Computed values

HSE06 predicts that Ge replacing La adjacent to N replacing O in A-type La$_2$O$_3$ (charge +1, spin 1/2, on the O site with 4 La at a mean 2.39 Å, about C1 symmetry, nucleus: La with 6 O at 2.36 to 2.69 Å and 1 N at 2.73 Å, 2.73 Å from the atom with the most spin) (remark: this charge is never the stable one; the isotropic part lacks core polarization) has an isotropic ¹³⁹La hyperfine coupling a of 40.2 MHz and an axial ¹³⁹La hyperfine coupling b (A∥ = a + 2b) of 15.4 MHz.